formula	system	theory	remark	initial-state O 1s binding-energy shift (relative to its element's mean in the defect-free film) [eV]	initial-state O 1s binding-energy shift (relative to the same atom without the defect) [eV]
a-InGaZnO4 model prepared by cooling at 270 K/ps	O atom (bonded to 1 In, 1 Ga and 2 Zn; 3.89 Å from the defect) at interstitial H (charge +1; as a hydroxyl; nearest metals Zn at 2.3 Å, In at 2.5 Å, Zn at 2.8 Å, In at 2.9 Å and Zn at 3.1 Å)	r²SCAN	not checked against measurements; a learned potential made the glass; without the cell's charged background, about 0.2 eV higher per unit of positive charge; with the core hole its sign may differ	0.80	0.21